Calculated properties

Crystal	Symmetry	Functional	Remark	Mixing enthalpy with respect to P4/mmm Sc3RuPt2 and P4/mmm Zr3RuPt2 [meV per atom]
Zr3Sc3Ru2Pt4	I4/mmm	SG4	doubtful	-9.935